Simulation summary

We ran HSE06 hybrid DFT on CdZn5Se3S3 [Pmm2] (carriers: holes) and found that its mh* in the lightest direction (HSE06) is 0.22 mₑ, its hole density-of-states effective mass (HSE06) is 1.23 mₑ, its assured hole DOS mass mdh calculated with the HSE06 hybrid functional is 1.23 mₑ, its hole Fermi surface complexity factor (HSE06) is 3.2, its assured hole Fermi surface complexity factor (HSE06) is 3.2 and its minimum vertical separation between the two highest valence bands near the VBM (HSE06) is 0.30 eV.